Computed values

| crystal | space group | system | theory | remark | result |
|---|---|---|---|---|---|
| zinc-blende SiGe | F-43m | mercury replacing silicon (HgSi), ordered alloy, +1 charge state, S = 3/2, approximately T_d symmetry | DD-PBE0 on HSE06 geometries | the ground state is unsure; probably depends on the cell's size; sensitive to the k-mesh | total germanium spin population 1.73 electrons; total mercury spin population 0.29 electrons; total silicon spin population 0.99 electrons |
| rutile GeO2 | P42/mnm | molybdenum replacing germanium (MoGe), charge +1, spin 1/2, about D2h symmetry | PBEsol on HSE06 geometries | - | total germanium spin population 0.07 electrons; total molybdenum spin population 0.76 electrons; total oxygen spin population 0.17 electrons |
| monoclinic ZrO2 | P21/c | Ge on Zr's site next to Nb on Zr's site, charge 0, spin 1/2, about C1 symmetry | HSE | this charge is never the stable one | total germanium spin population 0.48 electrons; total niobium spin population 0.01 electrons; total oxygen spin population 0.45 electrons; total zirconium spin population 0.04 electrons |